Computed values

According to PBEsol, Y3InN in Pm-3m has a Drude plasma energy (mean over directions) of 3.145 eV, a resistivity times mean free path, ρλ (mean over directions) of 22.92 10⁻¹⁶ Ω m², a Poisson's ratio (Hill average) of 0.202, a longitudinal speed of sound in a polycrystal of 5.554 km/s, a transverse speed of sound in a polycrystal of 3.393 km/s and an elastic Debye temperature of 400.7 K.